Computed values

Crystal  Case  Theory  Remark  Shortest bond length N-C [Å]  Longest bond length N-C [Å]  Bond length N-Sn [Å]  Height above the adsorbate-free surface's top heavy atom [Å]
AlN(10-10), with one NH2 on each top Al and one H on each top N  N atom (in C6H18N3Sn; bonded to 2 C and Sn; one of 2 alike) of the adsorbed product of the step N-H* + Sn(NMe2)4 → N-Sn(NMe2)3* + HNMe2, coverage 1.08 per nm²  r2SCAN+rVV10  the product may have lower forms  1.44  1.45  2.09  2.6